First-principles data

bixbyite indium oxide, sodium incorporated on the indium sublattice (NaIn), 6-fold O-coordinated In site, mean distance 2.19 Å, total magnetic moment 1 μB for q = +1 and 0 μB for q = 0 / DFT (r2SCAN) (remark: the same atoms are lower as another defect; the host also self-traps holes; from an extrapolated curve; such barriers missed their lab check, and real ones can be far lower) / Eb,p (classical, CC diagram, q = 0 before capture): 0.08 eV / Marcus barrier for hole capture in charge state 0: 0.11 eV